At the transition-state theory on rev-vdW-DF2//r2SCAN+rVV10 (no better than guessing on published processes) level, the initial uptake of HfCl4 after the inhibitor acetylacetone (enol) (100 Pa; a layer with a one-molecule gap in each cell wherever it stays) on Mo(110) (clean) vs. a-SiO2 (4.1 OH nm⁻²) (precursor supplied at 10 Pa) (remark: this method missed its lab check on sticking probabilities; first steps on ideal surfaces, not a film's selectivity; one patch of a glass that a learned potential made; the limits are for a further step that takes 1 s or no time; the slab has a lower form; this approach missed its lab check on selectivity; uptake on Mo(110) may be too low) shows a lower bound on log10 of the ratio of uptake rates, Mo(110) to SiO2, at 150 °C of -2.2, a lower bound on log10 of the ratio of uptake rates, Mo(110) to SiO2, at 250 °C of -4.6, a lower bound on log10 of the ratio of uptake rates, Mo(110) to SiO2, at 350 °C of -6.0, an upper bound of log_10(r_Mo(110)/r_SiO2), r = uptake rate, at 150 °C of 0.1, an upper bound of log_10(r_Mo(110)/r_SiO2), r = uptake rate, at 250 °C of 0.4 and an upper bound of log_10(r_Mo(110)/r_SiO2), r = uptake rate, at 350 °C of 1.0.